Crystal; Symmetry; Method; B0 [GPa]
Pb2HfTiO6; No. 146; r2SCAN; 34
Ta3Mo4Sb; No. 146; r2SCAN; 224